Computed values

formula & symmetry & case & method & remark & result \\
\hline
HgZn3S3Se & P3m1 & Au substituting for Hg, 1 in 4 & DFT-LDA & doubtful: the moment doesn't fit the electron count, so bands are partly filled on this k-mesh & calculated gap between filled and empty levels 0.000 eV \\
SnGe$_5$Se$_6$ & Pm & neutral Se self-interstitial, cell size N$_{atoms}$ = 24 & DFT (PBEsol) & - & calculated gap between filled and empty levels 0.037 eV \\
Ga$_2$In$_2$N$_2$AsP & Pm & substitutional Si on the N site (site 2 of 4), on 1 of 6 sublattice sites & DFT-LDA & - & calculated gap between filled and empty levels 0.000 eV \\
Bi$_4$I$_3$Br & Cm & substitutional Si on the Bi site (site 3 of 4), on 1 of 12 sublattice sites & B3LYP & - & calculated gap between filled and empty levels 1.167 eV; net spin moment of the cell 1 μB; largest spin moment on one atom 0.191 μB \\
HfTe2 & - & neutral Te-on-Hf antisite in a sheet, 36-atom cell & HSE06 hybrid DFT & - & calculated gap between filled and empty levels 0.000 eV \\
hafnium zirconium bromide (HfZrBr$_8$) & P2 & substitutional Se on the Br site (site 2 of 4), on 1 of 32 sublattice sites & PBE0@PBE & - & calculated gap between filled and empty levels 2.111 eV; net spin moment of the cell 1 μB; largest spin moment on one atom 0.341 μB \\
HfSiO$_4$ & P$\bar{6}$m2 & substitutional P on the O site (next to 1 Si), on 1 of 24 sublattice sites & HSE06 hybrid DFT & - & calculated gap between filled and empty levels 2.410 eV; net spin moment of the cell 1 μB; largest spin moment on one atom 0.351 μB \\
Ga$_5$As$_3$Sb$_2$ & Cm & substitutional Sn on the As site (site 1 of 3), on 1 of 9 sublattice sites & DFT (PBE) & - & calculated gap between filled and empty levels 0.000 eV \\
niobium phosphide (NbP) & I4$_1$md & - & r2SCAN meta-GGA & doubtful & calculated gap between filled and empty levels 0.024 eV \\
sodium gold fluoride (NaAuF$_4$) & I4/mcm & neutral Au monovacancy, cell size N$_{atoms}$ = 24 & DFT (PBE) & - & calculated gap between filled and empty levels 0.000 eV \\
SnHfS$_3$Se & P3m1 & substitutional Br on the S site (site 2 of 3), on 1 of 12 sublattice sites & r²SCAN0 & - & calculated gap between filled and empty levels 0.000 eV \\
SiC & Amm2 & neutral C monovacancy (next to 2 C), 32-atom supercell, +3% in-plane biaxial strain, (001)-oriented in the ordered crystal's frame & DFT (PBEsol) & - & calculated gap between filled and empty levels 0.000 eV \\
CoRu7Ge4Si4 & P1 & close pair & HSEsol & - & calculated gap between filled and empty levels 0.000 eV; net spin moment of the cell 2 μB; largest spin moment on one atom 1.527 μB \\
Al$_2$NP & P3m1 & substitutional Ge on the P site, on 1 of 9 sublattice sites & r2SCAN meta-GGA & doubtful: the moment doesn't fit the electron count, so bands are partly filled on this k-mesh & calculated gap between filled and empty levels 0.000 eV \\
Ga3Al2Sb5 & Cm & Zn substituting for Al (site 2 of 2), 1 in 6 & DFT (PBEsol) & - & calculated gap between filled and empty levels 0.000 eV \\
MoSTe & P$\bar{3}$m1 & neutral Te monovacancy, 24-atom supercell, -0.8% in-plane biaxial strain, (0001)-oriented in the ordered crystal's frame & DFT-LDA & - & calculated gap between filled and empty levels 0.000 eV \\
In$_2$PAs & R3m & neutral antisite P on the As sublattice, cell size N$_{atoms}$ = 28 & DFT (PBE) & - & calculated gap between filled and empty levels 0.000 eV \\
SiGe5N8 & Pm & Bi substituting for Ge (site 5 of 5), 1 in 10 & HSEsol & - & calculated gap between filled and empty levels 0.000 eV \\
RbSn2AsBr2 & P-6m2 & - & DFT (PBE) & - & calculated gap between filled and empty levels 0.138 eV \\
tin nitride (Sn$_3$N$_4$) & I4$_1$/amd & substitutional Ga on the Sn site (4-fold site), on 1 of 12 sublattice sites & r2SCAN meta-GGA & - & calculated gap between filled and empty levels 0.000 eV \\
Ge5Si & P3m1 & neutral Si vacancy, 24-atom cell & DFT (PBEsol) & - & calculated gap between filled and empty levels 0.000 eV \\
Ge$_3$Si$_5$ & Amm2 & neutral Si monovacancy (site 2 of 4), cell size N$_{atoms}$ = 32 & GFN1-xTB (tight binding) & - & calculated gap between filled and empty levels 0.000 eV \\
GeSi$_2$N$_4$ & Imma & neutral antisite Si on the N sublattice (next to 1 Ge and 3 Si), cell size N$_{atoms}$ = 28 & DFT-LDA & - & calculated gap between filled and empty levels 0.000 eV \\
GeSi$_2$ & P$\bar{3}$m1 & neutral Ge self-interstitial, biaxial ε$_∥$ = -1.2% in (0001) ({111} in cubic indices), 54 atoms/cell & DFT (PBEsol) & - & calculated gap between filled and empty levels 0.000 eV \\
copper chromium sulfide (CuCrS$_2$) & R3m & substitutional Pd on the Cu site, on 1 of 7 sublattice sites & DFT (PBE) & - & calculated gap between filled and empty levels 0.000 eV \\
ruthenium lead silicide (Ru$_4$Pb$_3$Si) & R3 & - & DFT-LDA & - & calculated gap between filled and empty levels 0.000 eV \\
GaInAsSb & P3m1 & neutral antisite In on the Ga sublattice, cell size N$_{atoms}$ = 36 & DFT (PBE) & - & calculated gap between filled and empty levels 0.000 eV \\
BiSbSeTe$_2$ & Cm & - & PBE+D3(BJ) & - & calculated gap between filled and empty levels 0.175 eV \\
MgCdCl₄ & - & neutral V(Cd) in a sheet, periodic cell with 24 atoms & HSE03 & - & calculated gap between filled and empty levels 2.822 eV \\
4H-GaSe & - & substitutional Fe on the Ga site (site 1 of 4), dopant: Fe, 4.17% & DFT-LDA & doubtful: the moment doesn't fit the electron count, so bands are partly filled on this k-mesh & calculated gap between filled and empty levels 0.000 eV \\
InAs & P3m1 & neutral H interstitial, under +2% of biaxial strain in the (0001) plane, 36-atom cell & DFT (PBEsol) & - & calculated gap between filled and empty levels 0.000 eV \\
ZrSiTe & P4/nmm & neutral B interstitial, 24-atom cell & AM05 & - & calculated gap between filled and empty levels 0.000 eV \\